## Al₄InN₄Sb [R3m]
rev-vdW-DF2 results
mean density of states in a window of roughly ±0.2 eV centred on E_F: 0.134 states/eV per atom

## AlGaIn₄P₂As₄ [P1]
DFT-LDA results
direction-averaged hole mass m_h (harmonic mean): 0.102 m_e
enthalpy of mixing ΔH_mix from the R3 end members Ga₅AlP₂As₄ and In₅AlP₂As₄: 6.952 meV atom⁻¹

## Cs2Na3H5 [C2/m]
GGA-PBEsol results
remark: without LO-TO splitting
maximum zone-center phonon frequency (no LO-TO splitting): 809 cm-1

## Pb2Hg2Se3Te [P3m1]
GGA-PBEsol results
cell volume per atom: 34.3 Å³/atom

## L21 Ru₂VSi
MS-B86bl results
remark: not the ground state
mean density of states in a window of roughly ±0.2 eV centred on E_F: 0.538 states/eV per atom
mean Fermi velocity ⟨v_F⟩: 2.167 10⁵ m/s
spin polarization near E_F: 99.53 %
largest atomic spin magnetic moment: 1.004 μ_B

## V₆PtZn intermetallic [Pm3̄]
GGA-PBEsol results
mean density of states in a window of roughly ±0.2 eV centred on E_F: 1.349 states/eV per atom
Hill shear modulus: 99.82 GPa
modulus of elasticity (Hill average): 258.7 GPa
elastic stiffness coefficient c11: 387.8 GPa
elastic stiffness coefficient c12: 123.0 GPa
elastic stiffness coefficient c44: 82.54 GPa

## Sn [Cmce]
HSE results
mean density of states in a window of roughly ±0.4 eV centred on E_F: 0.415 states/eV per atom
maximum phonon frequency at Γ (simulation cell): 129.8 cm-1

## barium titanium oxide (Ba₃Ti₂O₆) [I4/mmm]
MS-B86bl results
theoretical E_gap: 0.00 eV

## B5N4As [I-4]
PET-OMAD-S (machine-learned potential) results
elastic stiffness coefficient c44: 316.4 GPa
isotropic Poisson ratio (VRH): 0.152
empirically predicted hardness H_V: 39.94 GPa
polycrystalline longitudinal elastic wave velocity v_l: 12.32 km/s
isotropic aggregate V_S: 7.891 km/s
elastic-constant Debye temperature T_D: 1335 K

## gallium aluminum nitride (GaAl₂N₃) [P6₃mc]
GGA-PBEsol results
lowest ω_opt(Γ) (< 0 if imaginary): 87.90 cm-1
mean κ_lat (T = 300 K): 148.2 W/mK
κ_ph(300 K) perpendicular to the c axis: 178.2 W/mK
lattice thermal conductivity in the c direction at room temperature: 88.23 W/mK
lattice thermal conductivity (κ_xx + κ_yy + κ_zz)/3 at room temperature with one isotope per element: 155.0 W/mK

## Zn6S5Te [P3m1]
r²SCAN results
remark: without LO-TO splitting
maximum zone-center phonon frequency (no LO-TO splitting): 341 cm-1

## Cd₂AgTlF₄Cl₂ [I4mm], at p = 1 GPa
HSE results
remark: doubtful: it relaxed to a cell whose proportions differ from the given one's by over 8%
cell volume per atom: 20.8 Å³/atom

## Pd2RhAl [P4/mmm]
HISS results
mean density of states in a window of roughly ±0.2 eV centred on E_F: 0.628 states/eV per atom
mean Fermi velocity ⟨v_F⟩: 5.252 10⁵ m/s
Hill shear modulus: 62.06 GPa
modulus of elasticity (Hill average): 168.9 GPa
elastic stiffness coefficient c11: 244.8 GPa
elastic stiffness coefficient c12: 188.0 GPa

## TiZrHfSe₄S₂ [Cm]
rVV10 results
heat of formation: -1.35 eV per atom

## ordered ScTe₀.₅S₀.₅ [R3̄m]
r²SCAN results
mean density of states in a window of roughly ±0.2 eV centred on E_F: 0.446 states/eV per atom
mean Fermi velocity ⟨v_F⟩: 2.851 10⁵ m/s
orientationally averaged unscreened plasma frequency: 2.221 eV
ω_p (basal plane): 2.608 eV
(ρλ)_avg over directions: 34.77 10⁻¹⁶ Ω m²
ρλ figure of merit for basal-plane transport: 25.91 10⁻¹⁶ Ω m²

## scandium nitride (Sc₂N) [P3̄m1]
GGA-PBEsol results
cell volume per atom: 15.8 Å³/atom

## Li₄Cs₂Br₅Cl [I4̄2m], at p = 0.5 GPa
r²SCAN results
cell volume per atom: 28.5 Å³/atom

## Ga₃AgP₂Se₂ [P4̄m2]
r²SCAN results
heat of formation: -0.51 eV per atom

## WCu₅ intermetallic [R32], constrained to the WPt₅ lattice
LAK results
magnetic moment: 0.38 μB/atom

## VRhSn intermetallic [F4̄3m]
r²SCAN results
Hill shear modulus: 50.99 GPa
modulus of elasticity (Hill average): 138.5 GPa
elastic stiffness coefficient c11: 230.3 GPa
elastic stiffness coefficient c12: 128.4 GPa
elastic stiffness coefficient c44: 51.04 GPa

## LiBaBi intermetallic [P6̄m2]
PET-MAD-S 1.6 (machine-learned potential) results
remark: without LO-TO splitting
maximum zone-center phonon frequency (no LO-TO splitting): 318 cm-1

## platinum silicide (PtSi₂) [Fm3̄m]
SOGGA results
cell volume per atom: 15.7 Å³/atom

## Al₂AgNaS₂Te₂ [C2]
GGA-PBEsol results
lowest ω_opt(Γ) (< 0 if imaginary): 39.92 cm-1
average electronic part of the relative permittivity: 6.447
n_∞ (orientational average): 2.539

## titanium tantalum cobalt silicide (TiTaCo₂Si₂) [Amm2], -2.4% biaxial strain parallel to (010)
r²SCAN results
remark: without LO-TO splitting
maximum zone-center phonon frequency (no LO-TO splitting): 440 cm-1